MgZnO2(Pmc21):W_Mg 6.25%, 1.3×10²¹ cm⁻³, ordered alloy, periodic array of neutral dopants, at the undoped r2SCAN lattice, site symmetry m, no spin-orbit coupling by LAK on r2SCAN geometries (remark: not checked against measurements; another form is close in energy, and other methods may prefer it) → minority-channel W d-level centroid in the conduction band, E − E_VBM 5.30 eV, lower band edge of the minority-spin W d states inside the conduction band, above EV 4.83 eV, E_top of the minority-spin W d conduction-band level − E_VBM 5.88 eV, occupancy of the minority-spin W d level in the conduction band 0.0 %, W character of the minority-spin W d resonance in the conduction band 56 %